Simulation summary

Calculations on an O atom (in HO2; bonded to H and O, and to Zn of the surface; donating an H bond to O) of the adsorbed product of the step OH* + H2O2 → OOH* + H2O on hydroxylated wurtzite ZnO(0001), with 5.6 bridging OH per nm² (coverage 0.92 per nm²) with r2SCAN+rVV10 (remark: the slab has an unscreened polarization field; the product may have lower forms) yield a bond length O-H of 1.04 Å, a bond length O-O of 1.48 Å, a bond length O-Zn (to the surface) of 2.04 Å, a hydrogen-bond length from H to its acceptor (donated to O) of 1.49 Å and a height above the adsorbate-free surface's top heavy atom of 0.5 Å.

Calculations on an O atom (in HO4Ru; bonded to H and Ru; accepting an H bond from O) of reacted RuO4 (turned into HO4Ru (with H from the slab, on Ge)) on Ge(100)-(2×1):H,OH with one of each on every dimer and all OH along the same edge of the row (coverage 0.78 per nm²) with r2SCAN+rVV10 (remark: other products may be lower) yield a bond length O-H of 0.97 Å, a bond length O-Ru of 1.92 Å, a hydrogen-bond length from H to its acceptor (accepted from O) of 1.94 Å and a height above the adsorbate-free surface's top heavy atom of 0.8 Å.

With r2SCAN+rVV10, we obtain for an O atom (bonded to H and C) of intact adsorbed HCOOH on clean Cu(100) surface (coverage 0.99 per nm²) a bond length O-H of 1.00 Å, a bond length O-C of 1.31 Å and a height above the adsorbate-free surface's top heavy atom of 3.0 Å.

Calculations on an O atom (in C3H8AlO2; bonded to H and Al; accepting an H bond from O) of the adsorbed product of the step O-AlMe(OiPr)* + H2O → O-Al(OH)(OiPr)* + CH4 (earlier: AlMe2(OiPr) monomer binds at O-H and loses Me as CH4) on hydroxylated hexagonal La2O3(0001), with 10.0 OH per nm² (coverage 0.83 per nm²) with r2SCAN+rVV10 (remark: one of several forms of this termination; the surface is metastable, as it has a lower form; the product may have lower forms) yield a bond length O-H of 0.96 Å, a bond length O-Al of 1.74 Å, a hydrogen-bond length from H to its acceptor (accepted from O) of 2.00 Å and a height above the adsorbate-free surface's top heavy atom of 1.9 Å.

Calculations on an O atom (in H2O2Zr; bonded to H and Zr) of the adsorbed product of the step O-H* + O-Zr(OH)3* → (O)2Zr(OH)2* + H2O (earlier: ZrCl4 binds at O-H and loses Cl as HCl, then H2O replaces the grafted group's Cl with OH, releasing HCl (three times)) on hydroxylated monoclinic HfO2(-111) surface (2.3 terminal OH/nm², 2.3 bridging OH/nm²) (coverage 0.76 per nm²) with r2SCAN+rVV10 (remark: the product may have lower forms) yield a bond length O-H of 0.95 Å, a bond length O-Zr of 1.95 Å and a height above the adsorbate-free surface's top heavy atom of 2.5 Å.